Q: What does DFT-r2SCAN give for ZrGeSiO₆ (space group P2)?
A: The conduction-band effective mass is 0.76 m₀.

Q: What does DFT-PBE give for ScZnAlO₄ (space group R3m)?
A: The conduction-band effective mass is 0.40 m₀.

Task: estimate the DFT-PBE result for double perovskite Cs₂NaInCl₆ ((001)-plane biaxial strain: -0.8%).
Answer: conduction-band effective mass 0.44 m₀

Q: What does DFT-PBEsol give for a sheet of W2S3Se (remark: doubtful)?
A: The conduction-band effective mass is 0.39 m₀.

Q: What does LDA (VWN) give for K₄AgAuBi₂ (space group C2/m) ((100)-plane biaxial strain: +1%)?
A: The conduction-band effective mass is 0.19 m₀.

Task: estimate the DFT-PBEsol result for MgPbO2 (space group P4/nmm).
Answer: conduction-band effective mass 0.38 m₀

Task: estimate the DFT-PBEsol result for ordered Sc₀.₆In₀.₄N (space group R3̄m) ((0001)-plane biaxial strain: +1.2%).
Answer: conduction-band effective mass 0.62 m₀

Q: What does GFN1-xTB (tight binding) give for AlB₃N₄ (space group Pmm2) (under an applied pressure of 4.5 GPa)?
A: The conduction-band effective mass is 1.88 m₀.

Task: estimate the DFT-PBEsol result for a two-dimensional (2D) nanosheet of InSe (+1.5% in-plane biaxial strain).
Answer: conduction-band effective mass 0.17 m₀

Task: estimate the DFT (LDA) result for a two-dimensional (2D) nanosheet of Bi₂Te₂Se (+1.6% in-plane biaxial strain).
Answer: conduction-band effective mass 0.08 m₀

Task: estimate the DFT-r2SCAN result for ScCu2InO4 (space group C2/m).
Answer: conduction-band effective mass 0.54 m₀

Q: What does DFT-PBE give for Al3Ga3WO12 (space group R3) (remark: doubtful)?
A: The conduction-band effective mass is 5.07 m₀.

Task: estimate the DFT-PBE result for In3Al2N5 (space group R3m).
Answer: conduction-band effective mass 0.08 m₀

Task: estimate the DFT-PBE result for MnZrO₃ (space group R3c) (remark: doubtful).
Answer: conduction-band effective mass 2.03 m₀

Task: estimate the DFT-PBE result for ordered Sn₀.₅Si₀.₅O₂ (space group P2) ((001)-plane biaxial strain: -1%).
Answer: conduction-band effective mass 0.52 m₀

Q: What does PBE+D3(BJ) give for ordered Sb₂S₁.₅Se₁.₅ (space group Pm) ((001)-plane biaxial strain: +2.4%)?
A: The conduction-band effective mass is 0.32 m₀.

Q: What does DFT-PBE give for a two-dimensional (2D) nanosheet of GeSe (+1.6% in-plane biaxial strain)?
A: The conduction-band effective mass is 0.22 m₀.

Task: estimate the PBE+D3 result for ordered Sn₀.₂Si₀.₈C (space group R3m) ((0001)-plane biaxial strain: -1%).
Answer: conduction-band effective mass 0.38 m₀

Task: estimate the SCAN result for SrPbZrTiO₆ (space group Pmm2) (+1.5% axial strain in the [001] direction) (remark: doubtful).
Answer: conduction-band effective mass 0.91 m₀

Task: estimate the DFT-r2SCAN result for Mg4ZrSnO8 (space group P2/m) (+4.5% biaxial strain in the (001) plane).
Answer: conduction-band effective mass 0.41 m₀

Task: estimate the LAK result for ordered SnSe₁.₂₅S₀.₇₅ (space group Cm) ((010)-plane biaxial strain: -2%).
Answer: conduction-band effective mass 0.36 m₀

Task: estimate the DFT-PBEsol result for Y2MgZrO6 (space group P21/c) (on the lattice of Y2CdZrO6).
Answer: conduction-band effective mass 0.99 m₀

Q: What does DFT-r2SCAN give for NaLaHf₂O₆ (space group I4̄2m) ((110)-plane biaxial strain: -2%) (remark: doubtful)?
A: The conduction-band effective mass is 1.09 m₀.

Task: estimate the DFT-PBEsol result for HgZn5Te6 (space group Pm).
Answer: conduction-band effective mass 0.06 m₀